At the r2SCAN+rVV10 shifted to the HSE06 gap level, AlOCl (aluminum chloride oxide) (space group Pmmn) shows a refractive index for 589 nm light polarised parallel to the a-axis of 1.81, a refractive index n along [010] at λ = 589 nm of 1.69 and a n (E ∥ c, λ = 589 nm) of 1.77.